{"compound": "Mg3Pb5O8", "space_group": "Imm2", "method": "PBEsol", "electron effective mass m* [m0]": 0.57}
{"compound": "monoclinic PtPd2NiGe4 (platinum palladium nickel germanide)", "space_group": "Pm, no. 6", "system": "-0.75% biaxial strain parallel to (001)", "method": "PBE", "computed energy gap [eV]": 0.00}
{"compound": "trigonal intermetallic Ag2CuSn", "space_group": "P3m1, no. 156", "system": "P = 2.5 GPa", "method": "vdW-DF-C09", "density of states within about 0.2 eV of the Fermi energy [states/eV per atom]": 0.292}
{"compound": "trigonal Sn2SSe3", "space_group": "P-3m1, no. 164", "system": "+1% biaxial strain parallel to (0001)", "method": "r2SCAN+D3(BJ)", "atomic volume [Å^3/atom]": 25.7}
{"compound": "rhombohedral Fe3Au3O8 (iron gold oxide)", "space_group": "R32, no. 155", "system": "ε_biax = -3% in the (0001) plane, all other strains zero", "method": "PBE", "mean nearest-neighbour distance [Å]": 1.883, "shortest Fe–neighbor distance in the first coordination shell [Å]": 1.813, "longest Fe–X distance (X = first-shell neighbor) [Å]": 1.883}
{"compound": "monoclinic GaAlSe3 (gallium aluminum selenide)", "space_group": "C2/m, no. 12", "method": "PBE+D3(BJ)", "remark": "doubtful: the gap is so narrow that the bands may be crossed or inverted", "computed energy gap [eV]": 0.10}
{"compound": "rhombohedral Zn4Mg3S2Se5", "space_group": "R3m, no. 160", "method": "PBE", "computed energy gap [eV]": 1.45}
{"compound": "monoclinic intermetallic MnFe5", "space_group": "P2/m, no. 10", "method": "MEAM (force field)", "atomic volume [Å^3/atom]": 11.8}
{"compound": "tetragonal Sc2PBr", "space_group": "P4/mmm, no. 123", "system": "P = 8 GPa", "method": "RPBE", "density of states within about 0.2 eV of the Fermi energy [states/eV per atom]": 1.152, "average band velocity magnitude at E_F [10⁵ m/s]": 2.714}
{"compound": "monoclinic intermetallic FeCo5", "space_group": "P2/m, no. 10", "system": "+1.2% [010]/[001] shear strain", "method": "PBEsol", "mean nearest-neighbour distance [Å]": 2.438, "shortest Fe–neighbor distance in the first coordination shell [Å]": 2.458, "longest Fe–X distance (X = first-shell neighbor) [Å]": 2.493}
{"compound": "cubic SnBaO3", "space_group": "Pm-3m, no. 221", "system": "uniaxial [001] strain of -1%", "method": "PBE", "computed energy gap [eV]": 0.41, "experimental value": "unstrained SnBaO3 (perovskite, Pm-3m): band gap = 3.1 eV"}
{"compound": "triclinic Re2O4Cl5", "space_group": "P1, no. 1", "system": "+1.5% biaxial strain parallel to (001)", "method": "HSE06@PBE", "maximum spin magnetic moment on a single atom [Bohr magnetons]": 0.679}
{"compound": "KLiNb2O6", "space_group": "C2", "system": "+0.8% biaxial strain in the (001) plane", "method": "rSCAN", "computed minimum direct band gap [eV]": 3.922}
{"compound": "orthorhombic NiSO3", "space_group": "Pnma, no. 62", "method": "r2SCAN", "maximum spin magnetic moment on a single atom [Bohr magnetons]": 1.690}
{"compound": "rhombohedral Al2PAs", "space_group": "R3m, no. 160", "method": "GFN1-xTB (tight binding)", "lowest optical phonon frequency at Γ (imaginary shown as negative) [cm⁻¹]": 66.57}
{"compound": "L12 Ir3Nb", "system": "lattice parameters set to ZrIr3 values", "method": "MACE-MPA-0 (machine-learned potential)", "speed of sound (longitudinal, polycrystalline) [km/s]": 5.404, "transverse elastic wave velocity in the polycrystal [km/s]": 3.163, "elastic Debye temperature θ_D [K]": 415.4}